Calculated properties

IrNiSi (F-43m), (110) surface, 15.4 Å film by r2SCAN → mean distance to the nearest neighbour 2.340 Å, distance between the film's outermost nuclei 13.45 Å, shortest distance between two atoms 2.314 Å